Calculated properties

At the PET-MAD-S 1.6 (machine-learned potential) level, Ta2AuAl in No. 139 shows a formation enthalpy of -0.3 eV per atom.

At the HSE level, Pt2NiSi4 in No. 166 (remark: doubtful: it includes the strain energy of another functional's geometry) shows a formation enthalpy of -0.5 eV per atom.

According to GGA-PBEsol, Y6AsN2S2 in No. 12 has a formation enthalpy of -1.7 eV per atom.

According to MS-B86bl, In6N3PAs2 in No. 157 (remark: doubtful: it includes the strain energy of another functional's geometry) has a formation enthalpy of 0.2 eV per atom.

At the r2SCAN-L level, CoNiSnSb in No. 51 (remark: doubtful: it includes the strain energy of another functional's geometry) shows a formation enthalpy of -0.1 eV per atom.

According to rev-vdW-DF2, ordered GeTe0.75Se0.25 in No. 221 has a formation enthalpy of -0.1 eV per atom.

At the HSE level, Li12Bi3Sb in No. 44 (remark: doubtful: it includes the strain energy of another functional's geometry) shows a formation enthalpy of -0.7 eV per atom.

At the HSE level, La2C2O in C2/c (remark: doubtful: it includes the strain energy of another functional's geometry) shows a formation enthalpy of -1.3 eV per atom.

At the PET-MAD-S 1.6 (machine-learned potential) level, Pd13Te3 in No. 227 shows a formation enthalpy of -0.2 eV per atom.

According to r2SCAN+D3(BJ)-ATM, Sc3In2Te6 in C2/m (remark: doubtful: it includes the strain energy of another functional's geometry) has a formation enthalpy of -1.1 eV per atom.

At the r²SCAN level, Ga4BNP4 in Cm (remark: doubtful: it includes the strain energy of another functional's geometry) shows a formation enthalpy of -0.4 eV per atom.

According to LDA, Zr3Co2PdAl3 in No. 189 (remark: doubtful: it includes the strain energy of another functional's geometry) has a formation enthalpy of -0.7 eV per atom.

According to r²SCAN, Ag2In2Sn in No. 127 (remark: doubtful: it includes the strain energy of another functional's geometry) has a formation enthalpy of 0.1 eV per atom.

At the GGA-PBEsol level, CdHg3S2TeSe in Amm2 shows a formation enthalpy of -0.3 eV per atom.

At the r²SCAN level, OsTlOCl4 in No. 12 (remark: doubtful: it includes the strain energy of another functional's geometry) shows a formation enthalpy of -0.9 eV per atom.

According to HSE, Mo2CrRuN4 in P-3m1 (remark: doubtful: it includes the strain energy of another functional's geometry) has a formation enthalpy of 0.0 eV per atom.

At the WC level, Ag2TlAsS4 in No. 23 (remark: doubtful: it includes the strain energy of another functional's geometry) shows a formation enthalpy of -0.1 eV per atom.

According to GGA-PBEsol, LaYP2 in No. 166 has a formation enthalpy of -1.6 eV per atom.

According to GGA-PBEsol, Cu2SnP2 in No. 164 has a formation enthalpy of 0.0 eV per atom.

According to PET-MAD-S 1.6 (machine-learned potential), KNa2Ga3Te6 in C2/m has a formation enthalpy of -0.6 eV per atom.

According to optB88-vdW, ordered Na0.75Li0.25CaTlSn in No. 215 (remark: doubtful: it includes the strain energy of another functional's geometry) has a formation enthalpy of -0.4 eV per atom.

At the rVV10 level, a freestanding sheet of HfNb2Te6 in No. 12 (1-layer-thick film) shows a formation enthalpy of -0.4 eV per atom.

According to optB88-vdW, Sc5Sb4S in No. 139 (remark: doubtful: it includes the strain energy of another functional's geometry) has a formation enthalpy of -1.2 eV per atom.

According to HSE, Ca2ScPd4Ge3 in No. 115 has a formation enthalpy of -0.9 eV per atom.